r2SCAN ΔSCF run on InGaZnO₄ (amorphous, low density, 4.75 g/cm³), Zn atom (neighbours O at 1.89, 1.91 and 2.20 Å; H at 1.65 Å; nearest metal Ga at 2.96 Å; 1.65 Å from the defect) at an O vacancy holding one H (charge +1; as H on metal; the missing O was bonded to 1 In, 1 Ga and 2 Zn; nearest metals Zn at 1.7 Å, Zn at 1.9 Å, Ga at 2.2 Å, In at 2.5 Å and Zn at 3.1 Å) (remark: not checked against measurements; a learned potential made the glass; without the cell's charged background, about 0.2 eV higher per unit of positive charge) finished: ΔEB(Zn 2p) with respect to the pristine-film Zn average = 0.39 eV